Calculated properties

formula & space group & theory & result \\
\hline
Fe$_{4}$ZrSc$_{2}$Si$_{4}$ & No. 71 & r2SCAN meta-GGA & magnitude of C$_{Q}$(Zr) 11.3 MHz; highest Zr NQR frequency 3.25 MHz; Fe-site V$_{zz}$ -5.15 ×10²¹ V/m²; electric field gradient asymmetry η at the iron nucleus 0.38 \\
Ru$_{2}$MnV$_{3}$ & No. 123 & r2SCAN meta-GGA & magnitude of C$_{Q}$(Ru) 3.98 MHz; highest Ru NQR frequency 1.19 MHz \\
TiDyO$_{3}$Cl & No. 12 & r2SCAN meta-GGA & magnitude of C$_{Q}$(Cl) 1.82 MHz; highest Cl NQR frequency 0.998 MHz \\
KZnBP2O8 & C2/c & r2SCAN meta-GGA & magnitude of C$_{Q}$(B) 0.130 MHz; highest B NQR frequency 0.066 MHz \\
Nb$_{2}$NiCa$_{2}$O$_{8}$ & No. 15 & r2SCAN+U & magnitude of C$_{Q}$(Ni) 8.46 MHz; highest Ni NQR frequency 4.23 MHz; Nb-site V$_{zz}$ 3.74 ×10²¹ V/m²; electric field gradient asymmetry η at the niobium nucleus 0.69; magnitude of C$_{Q}$(Nb) 28.9 MHz; highest Nb NQR frequency 4.63 MHz \\
tetragonal LaOF & P4/nmm & r2SCAN meta-GGA & magnitude of C$_{Q}$(O) 0.091 MHz; highest O NQR frequency 0.027 MHz; F-site V$_{zz}$ -0.031 ×10²¹ V/m²; electric field gradient asymmetry η at the fluorine nucleus 0.03 \\
C$_{10}$H$_{26}$Cl$_{2}$N$_{6}$NiO$_{8}$ & No. 2 & r2SCAN+rVV10 & magnitude of C$_{Q}$(Cl) 4.10 MHz; highest Cl NQR frequency 2.32 MHz \\
Fe$_{9}$NbSc$_{2}$ & No. 166 & r2SCAN meta-GGA & magnitude of C$_{Q}$(Nb) 62.8 MHz; highest Nb NQR frequency 10.5 MHz \\
NpNa$_{2}$KO$_{5}$ & No. 71 & r2SCAN meta-GGA & magnitude of C$_{Q}$(Na) 3.40 MHz; highest Na NQR frequency 1.85 MHz; Np-site V$_{zz}$ -55.3 ×10²¹ V/m²; electric field gradient asymmetry η at the neptunium nucleus 0.00 \\
VCuAl2 & P4/mmm & r2SCAN meta-GGA & magnitude of C$_{Q}$(Cu) 22.4 MHz; highest Cu NQR frequency 11.2 MHz; Al-site V$_{zz}$ 1.61 ×10²¹ V/m²; electric field gradient asymmetry η at the aluminum nucleus 0.73; magnitude of C$_{Q}$(Al) 5.72 MHz; highest Al NQR frequency 1.58 MHz \\
Pd$_{2}$NiCa$_{2}$ & No. 71 & r2SCAN meta-GGA & magnitude of C$_{Q}$(Ni) 3.50 MHz; highest Ni NQR frequency 1.80 MHz; Pd-site V$_{zz}$ -9.71 ×10²¹ V/m²; electric field gradient asymmetry η at the palladium nucleus 0.99; magnitude of C$_{Q}$(Pd) 155 MHz; highest Pd NQR frequency 41.0 MHz \\
TiLaSb$_{3}$ & No. 57 & r2SCAN+rVV10 & magnitude of C$_{Q}$(Ti) 19.6 MHz; highest Ti NQR frequency 4.20 MHz \\
C$_{6}$H$_{5}$BrN$_{2}$O & No. 14 & r2SCAN+rVV10 & magnitude of C$_{Q}$(Br) 531 MHz; highest Br NQR frequency 266 MHz \\
Sc4PtZnGa2 & R-3m & r2SCAN meta-GGA & magnitude of C$_{Q}$(Ga) 0.534 MHz; highest Ga NQR frequency 0.267 MHz \\
Ni$_{2}$ScGe & No. 63 & r2SCAN meta-GGA & magnitude of C$_{Q}$(Ni) 8.62 MHz; highest Ni NQR frequency 4.97 MHz; Ge-site V$_{zz}$ 2.82 ×10²¹ V/m²; electric field gradient asymmetry η at the germanium nucleus 0.55; magnitude of C$_{Q}$(Ge) 13.4 MHz; highest Ge NQR frequency 2.17 MHz \\
colquiriite-type AlSrLiF$_{6}$ & - & r2SCAN meta-GGA & magnitude of C$_{Q}$(Sr) 32.6 MHz; highest Sr NQR frequency 5.43 MHz; Al-site V$_{zz}$ 0.008 ×10²¹ V/m²; electric field gradient asymmetry η at the aluminum nucleus 0.00; magnitude of C$_{Q}$(Al) 0.028 MHz; highest Al NQR frequency 0.008 MHz \\
Ga$_{2}$InAg$_{3}$ & No. 59 & r2SCAN meta-GGA & magnitude of C$_{Q}$(Ga) 21.1 MHz; highest Ga NQR frequency 11.4 MHz \\
Ru$_{2}$Nb$_{3}$Ta$_{2}$ & No. 12 & r2SCAN meta-GGA & magnitude of C$_{Q}$(Ru) 50.7 MHz; highest Ru NQR frequency 14.5 MHz \\
C$_{17}$H$_{15}$N$_{3}$OS & No. 2 & r2SCAN+rVV10 & magnitude of C$_{Q}$(S) 38.2 MHz; highest S NQR frequency 20.8 MHz \\
KSbF$_{6}$ & No. 132 & r2SCAN meta-GGA & magnitude of C$_{Q}$(Sb) 14.6 MHz; highest Sb NQR frequency 4.30 MHz \\
IrNbZr$_{2}$ & No. 123 & r2SCAN meta-GGA & magnitude of C$_{Q}$(Nb) 30.6 MHz; highest Nb NQR frequency 5.10 MHz \\
Ga$_{2}$Cu$_{2}$ScY & No. 164 & r2SCAN meta-GGA & magnitude of C$_{Q}$(Ga) 38.3 MHz; highest Ga NQR frequency 19.2 MHz \\
ordered K$_{0.5}$Li$_{0.5}$Se & No. 122 & r2SCAN+rVV10 & magnitude of C$_{Q}$(Li) 0.090 MHz; highest Li NQR frequency 0.045 MHz; Se-site V$_{zz}$ 51.5 ×10²¹ V/m²; electric field gradient asymmetry η at the selenium nucleus 0.16 \\
Ga$_{3}$Pt$_{4}$PdSr$_{2}$ & No. 115 & r2SCAN meta-GGA & magnitude of C$_{Q}$(Pd) 15.5 MHz; highest Pd NQR frequency 4.65 MHz \\